Calculated properties

Rb3K3NiBr8 in R-3m by r²SCAN+U+rVV10 → cell volume per atom 37.7 Å³/atom
T′-Nd2CuO4 in I4/mmm by DFT-HSE06 (remark: 4f levels left out) → calculated Eg 2.34 eV
Sc2PtSe in Cmcm by DFT-r2SCAN → mean atoms-in-molecules (AIM) charge on Sc 1.67 e, mean atoms-in-molecules (AIM) charge on Pt -1.90 e, mean atoms-in-molecules (AIM) charge on Se -1.43 e
K2CeScSe4 in P2/m by r²SCAN+rVV10 → effective mass of electrons along the crystallographic b axis 0.65 m_e, me* at 5° from a 0.82 m_e, electron mass 5° off the ab-plane normal 1.3 m_e